{"formula": "La3AgSiSe7", "sg": "P63", "xc": "DFT (r2SCAN)", "G [GPa]": 28.9, "Young modulus [GPa]": 74.0, "Poisson ratio": 0.28, "crystal density [g cm⁻³]": 5.85, "inverse volume compressibility [GPa]": 56.2, "elastic anisotropy index Aᵁ": 0.02}
{"formula": "CaMg₂Sr₄", "sg": "No. 166", "xc": "DFT (r2SCAN)", "theoretical bandgap [eV]": 0.00}
{"formula": "CuGe₄HfZr", "sg": "No. 63", "xc": "DFT (r2SCAN)", "CIELAB lightness": 79, "CIELAB a*": 1, "CIELAB yellow-blue coordinate b*": 4, "metric chroma C*ab": 4}
{"formula": "AlPtRh₆", "sg": "No. 12", "xc": "DFT (r2SCAN)", "average volume per atom [Å³ per atom]": 13.9}
{"formula": "Ge₂O₇ScTm", "sg": "No. 5", "xc": "DFT (r2SCAN)", "formation enthalpy [eV atom⁻¹]": -2.83}
{"formula": "AuNb₅Ta₂", "sg": "No. 139", "xc": "DFT (r2SCAN)", "principal EFG component Vzz at the Ta site [×10²¹ V/m²]": 30.4, "tantalum electric field gradient (EFG) asymmetry parameter": 0.03, "Ta quadrupolar coupling magnitude [MHz]": 2331, "highest Ta NQR frequency [MHz]": 499}
{"formula": "Au₄Ba₃Pt₂", "sg": "No. 12", "xc": "DFT (r2SCAN)", "average volume per atom [Å³ per atom]": 27.5}
{"formula": "Cu2U3Se7", "sg": "P63", "xc": "DFT (r2SCAN)", "absolute local spin moment on U including SOC [μB]": 1.89, "total spin magnetic moment with spin-orbit coupling [μB per formula unit]": 5.68}